Crystal, Space group, System, Method, Remark, Largest spin moment on one atom [μB], lab value
Np2NSb, R-3m, "(11-20) surface, 10.0 Å film", GGA-PBEsol, doubtful: the result may have an error that comes from the set-up or the analysis, 3.044, -
Ga2 Mn1 O4, I4̄, -, mBEEF, -, 4.526, "Ga2 Mn1 O4 (cubic, Fd-3m): ordered moment 3.6 μB (for Mn, 4.2 K)"
Mo2 Nb1 Se8 V1, P6̄m2, "P incorporated on the Se sublattice (P_Se) (site 4 of 4), 1 of 24 replaced", r²SCAN+D3(BJ), -, 1.133, -
wurtzite MnSe(101̄0), -, 7.2 Å thick, HSE, not the ground state, 4.561, -
Al1 Cu2 Fe1 O4(112̄0), P3̄m1, 7.0 Å thick, BEEF-vdW, -, 3.905, -
Ba1 Cr1 O7 P2, P1̄, -, r²SCAN+rVV10, -, 3.305, -
Cs3 Cu2 P2 Rb1, Pm, "neutral missing Rb atom (v_Rb), 32-atom supercell", mBEEF, -, 0.052, -
Ba2SrCl6, P-62m, "S substituting for Cl (12-fold site), 8.33% S", HSE, doubtful, 0.785, -
Cl4 Cs2 O2 Pu1, C2/m, -, HSE, -, 1.667, -
double perovskite MgLa₂RhO₆(010), -, 5.6 Å thick, HSE, -, 0.577, -
C4 Co1 Hg1 N4 S4, I4̄, -, AM05+U, -, 2.725, -
SrPb3Cu2O6, C2, -, HSE12, doubtful, 0.646, -
Pt1 Pu1(001), Cmcm, 4.2 Å thick, DFT-LDA, "doubtful: differences from other cells or methods may come from unequal k-meshes, smearings or other settings", 4.826, -
Br4 Cl2 Cs2 Ru1, I4/mmm, -, r²SCAN+rVV10, -, 1.476, -
FeTa2O6, C2/m, "(010) surface, 3.8 Å film", r²SCAN, -, 3.410, -
Cu1 F6 Si1, P1̄, "neutral native F interstitial (Fᵢ), 32-atom supercell", r²SCAN, -, 1.070, -
Al1 Fe3(100), I4/mmm, 6.0 Å thick, HSE, -, 3.108, -
Cu1 O3 Si1, Pmma, -, PBEsol+D3(BJ), not the ground state, 0.659, -
Cl6 Rb2 Re1, Fm3̄m, -, HSE, not the ground state, 2.122, -
Cs2 Mn1 Sn1 Te4(001), Fddd, 6.3 Å thick, HSE, -, 4.536, -
K2PtCl6-type K₂RuBr₆, -, "neutral antisite Ru on the Br sublattice (Ru_Br), 36-atom supercell", HSE, -, 1.484, -
Cr2TeO6, P42/mnm, "(001) surface, 4.6 Å film", r²SCAN+rVV10, -, 2.460, -
F2 Mn1 Sr2 Te2, P4̄m2, -, r²SCAN+rVV10, -, 4.408, -
Hg1 Sn2 Sr4, R3̄m, "Sb incorporated on the Sn sublattice (Sb_Sn), 1 of 8 replaced", r²SCAN, -, 0.037, -
Cl1 Eu1 F1(100), P4/nmm, 6.0 Å thick, HSEsol, -, 6.744, -
As3 Ga4 In2 P3, P4̄m2, "neutral H interstitial defect (Hᵢ), 24-atom supercell", r²SCAN, -, 0.207, -
Cs4 O4 Ru1(100), I4/m, 12.8 Å thick, r²SCAN+D3(BJ), not the ground state, 1.142, -
I1 N1 U1, -, nanosheet, N12, -, 1.992, -
Mg5 Ni3 O8, R3̄m, "neutral antisite Ni on the Mg sublattice (Ni_Mg) (site 1 of 3), 32-atom supercell", r²SCAN, -, 1.644, -
Fe1 O3 Sr2, Immm, -, HSE, -, 3.533, Fe1 O3 Sr2 (phase not stated): ordered moment 3.1 μB (for Fe)
O16 Ti5 V3, P1, -, HSE, -, 0.827, -
epsilon-FeSi(001), -, 6.6 Å thick, r²SCAN, -, 2.555, -